DFT results

Ta$_{3}$MnGa$_{2}$C$_{2}$ (P3m1, No. 156), Mo at the Ta position (MoTa) (site 2 of 3), 1 out of 12 by r²SCAN -> lattice parameter a 3.095 Å, c-axis lattice parameter 13.14 Å, average of the 3 shortest interatomic distances from the doping site 2.160 Å, per-atom volume change ΔV/V$_{0}$ -0.381 %
Ca5Ir3O12 (P-62m), Fe substituting for Ir, 1 in 6 by r²SCAN -> lattice parameter a 9.372 Å, c-axis lattice parameter 3.205 Å, average of the 6 shortest interatomic distances from the doping site 2.002 Å, per-atom volume change ΔV/V$_{0}$ -0.087 %
Ge$_{2}$Se$_{3}$ (R$\bar{3}$m, No. 166), Sb at the Se position (SbSe) (6-fold site), 1 out of 21 by r2SCAN+rVV10 -> lattice parameter a 3.722 Å, c-axis lattice parameter 28.10 Å, average of the 6 shortest interatomic distances from the doping site 2.829 Å, per-atom volume change ΔV/V$_{0}$ 1.483 %
BeSb2 (C2/c), Pb substituting for Sb (site 4 of 5), 3.12% Pb by r²SCAN -> lattice parameter a 11.93 Å, cell length b 11.91 Å, c-axis lattice parameter 9.345 Å, average of the 2 shortest interatomic distances from the doping site 2.472 Å, per-atom volume change ΔV/V$_{0}$ 0.137 %
BiSbAs$_{2}$ (R3m, No. 160), S at the As position (SAs) (next to 3 Sb), 1 out of 14 by r2SCAN+D3(BJ) -> lattice parameter a 4.021 Å, c-axis lattice parameter 23.80 Å, average of the 3 shortest interatomic distances from the doping site 2.692 Å, per-atom volume change ΔV/V$_{0}$ -1.110 %
SnGe$_{5}$ (P1, No. 1), Sb at the Sn position (SbSn) (site 2 of 2), 1 out of 6 by r²SCAN -> lattice parameter a 4.132 Å, cell length b 8.278 Å, c-axis lattice parameter 9.238 Å, average of the 4 shortest interatomic distances from the doping site 2.665 Å, per-atom volume change ΔV/V$_{0}$ 0.898 %
MnRhCoGe (F-43m), Ga substituting for Co, 12.5% Ga by r²SCAN -> lattice parameter a 5.927 Å, average of the 8 shortest interatomic distances from the doping site 2.634 Å, per-atom volume change ΔV/V$_{0}$ 1.694 %
In3Ga3Al2Sb8 (Cm), Ge substituting for Ga (site 1 of 3), 1 in 9 by r²SCAN -> lattice parameter a 7.746 Å, cell length b 4.471 Å, c-axis lattice parameter 29.22 Å, average of the 4 shortest interatomic distances from the doping site 2.738 Å, per-atom volume change ΔV/V$_{0}$ 0.620 %
RbGaPH (P3m1, No. 156), Cs at the Rb position (CsRb), 1 out of 9 by r²SCAN -> lattice parameter a 3.962 Å, c-axis lattice parameter 6.335 Å, average of the 3 shortest interatomic distances from the doping site 2.760 Å, per-atom volume change ΔV/V$_{0}$ 0.930 %
L12 TaCo$_{3}$ (Pm$\bar{3}$m, No. 221), Ga at the Co position (GaCo), 1 out of 24 by r²SCAN -> lattice parameter a 3.614 Å, average of the 12 shortest interatomic distances from the doping site 2.592 Å, per-atom volume change ΔV/V$_{0}$ 1.096 %
ordered Zr$_{0.5}$Ti$_{0.5}$Se$_{2}$ (P2/m, No. 10), Bi at the Se position (BiSe) (next to 2 Ti and 1 Zr), 12.5% Bi doping by r2SCAN+D3(BJ) -> lattice parameter a 6.236 Å, cell length b 3.669 Å, c-axis lattice parameter 6.330 Å, average of the 3 shortest interatomic distances from the doping site 2.960 Å, per-atom volume change ΔV/V$_{0}$ 1.946 %
Ag2GaAlO4 (I-4), Si substituting for Ga, 1 in 4 by r²SCAN -> lattice parameter a 5.059 Å, c-axis lattice parameter 8.126 Å, average of the 4 shortest interatomic distances from the doping site 1.633 Å, per-atom volume change ΔV/V$_{0}$ -0.633 %
RbEuS$_{2}$O$_{8}$ (C2/c, No. 15), Br at the O position (BrO) (site 2 of 4), 1 out of 32 by PBEsol -> lattice parameter a 13.90 Å, cell length b 5.515 Å, c-axis lattice parameter 9.622 Å, mean shortest interatomic distance from the doping site 2.222 Å, per-atom volume change ΔV/V$_{0}$ 5.571 %
Cu$_{2}$CdGeS$_{2}$Te$_{2}$ (Fmm2, No. 42) by r²SCAN -> lattice parameter a 8.244 Å, cell length b 8.289 Å, c-axis lattice parameter 11.22 Å
C40 CrSi2 (P6222), Pb substituting for Si, 1 in 18 by r²SCAN -> lattice parameter a 4.437 Å, c-axis lattice parameter 6.399 Å, average of the 10 shortest interatomic distances from the doping site 2.639 Å, per-atom volume change ΔV/V$_{0}$ 4.664 %
InGaSTe, nanosheet by HSE06 -> lattice parameter a 4.005 Å, z$_{max}$ − z$_{min}$ of the atomic positions 4.997 Å